gaseous nBuSH, name: 1-butanethiol by ωB97M-V//ωB97X-D3(BJ) (remark: the ion is at best metastable) => S 3p share of the extra electron's orbital in the fragmented anion 94 %, root-mean-square radius of the extra electron's orbital in the fragmented anion 1.6 Å
gaseous GaF3(SMe2), name: (dimethyl sulfide)trifluorogallium by ωB97M-V//ωB97X-D3(BJ) => S 3p share of the extra electron's orbital in the fragmented anion 88 %, H 1s share of the extra electron's orbital in the fragmented anion 5 %, root-mean-square radius of the extra electron's orbital in the fragmented anion 1.5 Å